Within r2SCAN meta-GGA, ordered ZnSn0.5Ge0.5N2 (Pc, No. 7) is found to have a net spin moment of 0.00 μ_B/atom.
Cu6TaNbS8 (P-4m2) was studied in HSE06 hybrid DFT, where its net spin moment equals 0.00 μ_B/atom.
Within r2SCAN+U, langasite-type NbFe3Ba3Si2O14 (remark: the magnetic order is undecided) is found to have a net spin moment of 0.22 μ_B/atom.
Ru2YO6 (P-31m, No. 162) was studied in r2SCAN meta-GGA, where its net spin moment equals 0.00 μ_B/atom.
Sn4Fe (P4/mmm, No. 123) was studied in r2SCAN meta-GGA, where its net spin moment equals 0.00 μ_B/atom.
Within r2SCAN+rVV10, Ag2WS4 (I-42m) is found to have a net spin moment of 0.00 μ_B/atom.
GaNi2Dy (Pmma, No. 51) was studied in r2SCAN meta-GGA (remark: 4f moments left out), where its net spin moment equals 0.00 μ_B/atom.
Within r2SCAN meta-GGA, FeCaOSe (Pnma, No. 62) is found to have a net spin moment of 0.00 μ_B/atom.
AlGaMn (Amm2, No. 38) was studied in r2SCAN meta-GGA, where its net spin moment equals 0.00 μ_B/atom.
GaAlSe2 (P-6m2) was studied in r2SCAN+rVV10, where its net spin moment equals 0.00 μ_B/atom.
Within r2SCAN meta-GGA, TiC (Pm-3m, No. 221) (remark: the magnetic order is undecided) is found to have a net spin moment of 0.32 μ_B/atom.
Within r2SCAN meta-GGA, Nb6PdPt (Pm-3) is found to have a net spin moment of 0.00 μ_B/atom.
Within r2SCAN+rVV10, ordered Cd0.5Zn0.5Te0.25Se0.75 (C2, No. 5) is found to have a net spin moment of 0.00 μ_B/atom.
Rh6SrAs4 (P-6m2, No. 187) was studied in r2SCAN meta-GGA, where its net spin moment equals 0.00 μ_B/atom.
Within HSEsol, ordered BeGeSb1.5P0.5 (C2, No. 5) is found to have a net spin moment of 0.00 μ_B/atom.
Within r2SCAN meta-GGA, LiCa3OsO6 (R-3c) is found to have a net spin moment of 0.00 μ_B/atom.